* V2ZrS4Te2 [P-3m1]: rev-vdW-DF2 near-Fermi-level density of states (DOS, window half-width ≈ 0.2 eV) 0.540 states/eV per atom, spin polarization P close to the Fermi level 53.14 %, largest atomic spin magnetic moment 1.054 μB
* ScRu2As2 [I4/mmm], on the lattice of ScRu2P2: DFT (LDA) near-Fermi-level density of states (DOS, window half-width ≈ 0.2 eV) 0.416 states/eV per atom
* La2Cu2AlGa5 [Amm2]: HISS+SOC near-Fermi-level density of states (DOS, window half-width ≈ 0.2 eV) 0.284 states/eV per atom
* PSb2Te4 [R-3m]: r²SCAN+rVV10 near-Fermi-level density of states (DOS, window half-width ≈ 0.2 eV) 0.526 states/eV per atom, second-order elastic constant C11 40.17 GPa, second-order elastic constant C12 62.63 GPa, second-order elastic constant C13 23.90 GPa, second-order elastic constant C33 36.81 GPa, second-order elastic constant C44 -1.26 GPa
* RuAu3Al4 [P4/mmm], fixed RuPt3Al4 cell: hybrid DFT (HSE06) near-Fermi-level density of states (DOS, window half-width ≈ 0.2 eV) 0.309 states/eV per atom
* Mn2Ir [C2/m], at 9 GPa: DFT (r2SCAN) near-Fermi-level density of states (DOS, window half-width ≈ 0.2 eV) 0.932 states/eV per atom
* Sr5Ag [P4/mmm], (100) biaxial strain, ε_∥ = +2%, ε_⊥ = 0: r²SCAN+SOC near-Fermi-level density of states (DOS, window half-width ≈ 0.2 eV) 1.130 states/eV per atom
* NiZn2Ga [P63/mmc]: OFR2 near-Fermi-level density of states (DOS, window half-width ≈ 0.2 eV) 0.253 states/eV per atom
* D1a MoNi4: DFT (LDA) near-Fermi-level density of states (DOS, window half-width ≈ 0.2 eV) 1.029 states/eV per atom
* PdAlSn [R3m], fixed PdInSn cell: DFT (LDA) near-Fermi-level density of states (DOS, window half-width ≈ 0.2 eV) 0.487 states/eV per atom, average electron speed at the Fermi level 6.890 10⁵ m/s
* TiFe2CoNi [P4mm], fixed MnFe2CoNi cell: DFT (r2SCAN) near-Fermi-level density of states (DOS, window half-width ≈ 0.2 eV) 0.831 states/eV per atom, spin polarization P close to the Fermi level -46.43 %, largest atomic spin magnetic moment 2.798 μB
* Pb3GeO [Pm-3m]: PBEsol+SOC (remark: doubtful) near-Fermi-level density of states (DOS, window half-width ≈ 0.2 eV) 0.264 states/eV per atom
* CoNi3SiGe [P3m1]: DFT (LDA) near-Fermi-level density of states (DOS, window half-width ≈ 0.2 eV) 0.553 states/eV per atom
* PtAgF6 [R-3], at 4 GPa: vdW-DF-C09 (remark: doubtful: a missing or small moment may come from starting with too little spin, or none) near-Fermi-level density of states (DOS, window half-width ≈ 0.2 eV) 0.901 states/eV per atom
* Y3C2 [R-3m]: DFT (r2SCAN) near-Fermi-level density of states (DOS, window half-width ≈ 0.2 eV) 0.267 states/eV per atom
* Pd2Se3 [R-3m]: r²SCAN-L near-Fermi-level density of states (DOS, window half-width ≈ 0.2 eV) 0.338 states/eV per atom
* NbSnPtTe6 [R3], -1% biaxial strain in the (0001) plane: rVV10 near-Fermi-level density of states (DOS, window half-width ≈ 0.2 eV) 0.551 states/eV per atom, energy relative to the unstrained structure 1.411 meV per atom, mean in-plane stress (negative in compression) -0.701 GPa
* Ti3Ru2In3 [P-62m]: DFT (LDA) near-Fermi-level density of states (DOS, window half-width ≈ 0.2 eV) 0.788 states/eV per atom
* Au2In3Sb2 [Fmm2], at 4 GPa: N12 near-Fermi-level density of states (DOS, window half-width ≈ 0.2 eV) 0.399 states/eV per atom
* Zr3Rh2PdAlIn2 [Amm2], +1% (001) biaxial strain: BEEF-vdW near-Fermi-level density of states (DOS, window half-width ≈ 0.2 eV) 0.555 states/eV per atom
* NiCu2 [Cmmm], fixed NiAu2 cell: LDA (VWN) near-Fermi-level density of states (DOS, window half-width ≈ 0.2 eV) 1.178 states/eV per atom
* Zr2VS4Se2 [P3m1]: r²SCAN+D3(BJ) near-Fermi-level density of states (DOS, window half-width ≈ 0.2 eV) 0.222 states/eV per atom, spin polarization P close to the Fermi level 16.08 %, largest atomic spin magnetic moment 1.218 μB
* W2TiS2Se4 [P3m1]: mTASK near-Fermi-level density of states (DOS, window half-width ≈ 0.2 eV) 0.253 states/eV per atom
* MnFe2Al4 [R-3m]: DFT (PBEsol) near-Fermi-level density of states (DOS, window half-width ≈ 0.2 eV) 0.459 states/eV per atom, spin polarization P close to the Fermi level -11.72 %, largest atomic spin magnetic moment 2.793 μB, E_MAE (easy axis > 0) 0.044 meV per atom, uniaxial magnetocrystalline anisotropy constant K_u (positive for easy axis) 0.541 MJ/m³, local orbital moment on the most magnetic species 0.021 μB